{"formula": "alpha-alumina", "case": "Mg_Al–Mg_Al, charge +1, spin 3/2, about C1 symmetry, nucleus: Mg with 6 O at 1.94 to 2.18 Å, part of the defect, 1.99 Å from the atom with the most spin", "xc": "PBEsol on HSE06 geometries", "remark": "the ground state is unsure", "quadrupole coupling eQVzz/h of ²⁵Mg [MHz]": 7.63, "net spin on the atom (in its Voronoi cell) [electrons]": 0.005}